Q: What does DD-PBE0 on r2SCAN geometries give for an excess Y atom in non-crystalline TiO₂ (defect charge +3, EF at mid-gap, mean over cells (lowest-energy site in each)) (remark: not checked against measurements; a learned potential made the glass; the glass settled further in some cells)?
A: The solution energy (against a free Y atom) is -13.44 eV.

Q: What does DD-PBE0 on HSE06 geometries give for substitutional S on the O site adjacent to substitutional Hf on the Si site in low quartz (O₂Si) (charge +3, spin 1/2, about C1 symmetry, nucleus: Si with 3 O at 1.59 Å and 1 S at 2.34 Å, 2.34 Å from the atom with the most spin) (remark: the isotropic part lacks core polarization)?
A: The isotropic ²⁹Si hyperfine coupling a is 21.0 MHz and the axial ²⁹Si hyperfine coupling b (A∥ = a + 2b) is 0.82 MHz.

Q: What does HSE06 give for Al on Zr's site next to Si on Zr's site in monoclinic ZrO2 in P21/c (charge 0, spin 1/2, about C1 symmetry, nucleus: O with 4 Zr at 2.14 to 2.36 Å, 2.51 Å from the atom with the most spin) (remark: a lower, rearranged state exists)?
A: The isotropic ¹⁷O hyperfine coupling a is -12.9 MHz, the axial ¹⁷O hyperfine coupling b (A∥ = a + 2b) is -6.32 MHz, the quadrupole coupling eQVzz/h of ¹⁷O is -0.83 MHz, the field-gradient asymmetry η is 0.28, the net spin on the atom (in its Voronoi cell) is 0.035 electrons and the net s spin on the atom (in its PAW sphere) is 0.002 electrons.

Q: What does r2SCAN molecular dynamics give for a struck Te lattice atom in Sb₂Te₃ (tetradymite, CN = 3 (Sb), 140-atom cell, T = 0 K, r2SCAN+rVV10 cell parameters, knock-on direction ≈3° off [112̄0] and 42° off the line to a bonded neighbour, straight path missing the Te atom 4.3 Å ahead by 0.2 Å, E_PKA = 8.29 eV, single trajectory)?
A: The potential energy over the perfect crystal's (at 77.48 fs) is 4.40 eV, the potential energy over the perfect crystal's (at 120.87 fs) is 5.20 eV, the potential energy over the perfect crystal's (at 180.87 fs) is 5.90 eV, the potential energy over the perfect crystal's (at 263.37 fs) is 5.95 eV and the potential energy over the perfect crystal's (at 390.87 fs) is 5.52 eV.

Task: estimate the PBEsol ΔSCF on r2SCAN+rVV10 geometries result for a C atom (in C10H10La; bonded to H, 2 C and La; one of 10 alike) of reacted LaCp3 (split into C10H10La (on Cu) and C5H5 (on Cu)) on adsorbate-free Cu (111) facet (surface coverage 1.14 nm⁻²) (remark: not checked against measurements; other products may be lower; a charge-transfer final state, so the main line may lie higher).
Answer: core-level C 1s binding-energy shift (relative to C bonded to H, 2 C and La in gaseous LaCp3, after adding the adsorbate-free surface's work function) -0.18 eV

Task: estimate the HSE06 ΔSCF on r2SCAN+rVV10 geometries result for a surface Ga atom (bonded to 3 As, and to O of the adsorbate; 0.5 Å below the adsorbate-free surface's top heavy atom) beside intact adsorbed HCOOH on clean GaAs(110) surface (surface coverage 0.74 nm⁻²) (remark: its lab check passed, but had no case like this).
Answer: core-level Ga 2p3/2 binding-energy shift (relative to the substrate's own line) 0.22 eV

Q: What does LAK on r2SCAN geometries give for a Zn atom (bonded to 5 O at 1.92 to 2.39 Å) in amorphous mixed oxide of indium, gallium and zinc in the atomic proportions 2:3:1 (defect-free quenched configuration #4) (remark: such values missed their lab check; a learned potential made the glass)?
A: The quadrupole coupling C_Q of ⁶⁷Zn is 21.7 MHz.

Q: What does r2SCAN+rVV10 give for Pbcn-phase Hf₀.₅Zr₀.₅O₂ with Zn and W substituting 6.25% and 6.25% of the cations, respectively (cell and ions relaxed to zero stress, single Hf₁₄Zr₁₄Zn₂W₂O₆₄ SQS cell) (remark: not checked against measurements)?
A: The shortest edge of the pseudocubic cell is 4.929 Å, the middle edge of the pseudocubic cell is 5.180 Å and the longest edge of the pseudocubic cell is 5.670 Å.